C2H9N5S7 (space group P-1)
functional: DFT-r2SCAN
harmonic mean of the directional hole effective masses: 2.735 m0

Ti4Cu3 (space group I4/mmm)
functional: DFT-PBEsol
near-Fermi-level density of states (DOS, window half-width ≈ 0.2 eV): 0.620 states/eV per atom

HfWV2C4 (space group #12)
functional: DFT (LDA)
near-Fermi-level density of states (DOS, window half-width ≈ 0.2 eV): 0.437 states/eV per atom

rhombohedral BiFeO3 (space group #161)
functional: r2SCAN+rVV10
highest spin magnetic moment among all atomic sites: 3.874 μB
observed: ordered moment 3.7 μB (perovskite, for Fe, neutron diffraction)

CaAg6Ge2 (space group P4/mmm), -1% biaxial strain in the (001) plane
functional: DFT-PBEsol
near-Fermi-level density of states (DOS, window half-width ≈ 0.2 eV): 0.293 states/eV per atom
energy relative to the unstrained structure: 1.083 meV atom⁻¹
mean in-plane stress (negative in compression): -0.846 GPa

KV2Br6 (space group #162), collinear AFM, moments changing sign from one (0001) plane to the next
functional: DFT-r2SCAN
unit-cell parameter a: 6.733 Å
c lattice constant: 7.214 Å
crystallographic density D_x: 3.637 g cm⁻³
mean nearest-neighbour distance: 2.666 Å

Sr2CoGe (space group #160), -1% uniaxial strain parallel to [0001]
functional: PBEsol+SOC
remark: doubtful
mean magnitude of the group velocity on the Fermi surface: 2.512 10⁵ m/s

inverse perovskite Sc3InN
functional: mBEEF
spectral reflectance at 589 nm: 45.35 %
n at 589 nm: 3.673
extinction coefficient at 589 nm: 2.247
n at 193 nm: 1.138
extinction coefficient at 193 nm: 2.036

NaLaTi2O6 (space group #123)
functional: DFT-HSE06
calculated minimum vertical band gap: 3.618 eV

Ag4SnSiS6 (space group #8), sheared by +1.5% between the [100] and [010] axes
functional: DFT-HSE06
calculated energy gap: 0.96 eV

InAlSb2 (space group R3m), +2% biaxial strain in the (0001) plane, other dimensions held
functional: DFT-PBEsol
remark: doubtful: the gap is so narrow that the bands may be inverted
effective mass of electrons: 0.02 m0

Sc3Pd2Zn3Ga (space group #174)
functional: DFT-r2SCAN
remark: doubtful
near-Fermi-level density of states (DOS, window half-width ≈ 0.2 eV): 0.561 states/eV per atom